| Compound | Space group | System | Method | Remark | Result |
|---|---|---|---|---|---|
| SrMn(CO3)2 | P21 | - | r²SCAN+U | - | ΔH_f -2.19 eV atom⁻¹ |
| V4CrRh | Cmmm | - | r2SCAN meta-GGA | the magnetic order is undecided | largest atomic magnetic moment 1.29 μ_B; saturation magnetic polarisation J_s 0.00 T; absolute value of the spin polarization at E_F 0.00 % |
| CuGa2Si2N5 | Pna21 | - | r2SCAN meta-GGA | - | volume per atom 10.4 Å^3/atom |
| Nb4Fe2Ge | Cmmm | j: 0.5, double counting: fixed, bands: r2scan, kelvin: 600 | r²SCAN+DMFT at 600 K with J = 0.5 eV and a fixed double counting, paramagnetic | - | paramagnetic DMFT band gap 0.0 eV; maximum single-axis long-lived local moment of the paramagnetic phase from DMFT 0.60 μ_B; largest instantaneous local magnetic moment along one axis from DMFT 1.75 μ_B |